We ran HSE06 on VNb3C2N2 in P3m1 and found that its theoretical band gap is 0.0 eV. When Cd4 Se5 Sn1 in #139 (-1% axial strain in the [110] direction) is calculated with HISS, the theoretical band gap is 0.0 eV. We ran PBEsol+DMFT on MnFe in Cmmm and found that its theoretical band gap is 0.0 eV. When Si2CGe in P3m1 (+0.8% biaxial strain in the (0001) plane) is calculated with HSE06, the theoretical band gap is 0.0 eV.